First-principles data

We ran rVV10 on Bi3SbS4Br4 in P1, triclinic ((100) in-plane biaxial strain of -1.2%) and found that its cell volume per atom is 28.2 Å^3/atom.

When Na2PbI4 in Cmmm (-1.2% biaxial strain in the (001) plane) is calculated with PET-OMat-S (machine-learned potential), the cell volume per atom is 40.0 Å^3/atom.

When MoFe3Si2 in P4/mmm (+1.6% uniaxial strain along [001]) is calculated with MACE-MPA-0 (machine-learned potential), the cell volume per atom is 11.1 Å^3/atom.

When PtRu3 in Pm-3m, cubic is calculated with HSE06, the cell volume per atom is 13.6 Å^3/atom.